DFT results

Formula	Symmetry	Theory	Hill-averaged shear modulus G_H [GPa]	VRH-averaged elastic modulus E [GPa]	Elastic stiffness c11 [GPa]	Elastic stiffness c12 [GPa]	Elastic stiffness c13 [GPa]	Elastic stiffness c33 [GPa]
Hf4AgSnN2	P-6m2	PET-OMat-S (machine-learned potential)	68.00	176.5	239.7	98.95	102.1	224.2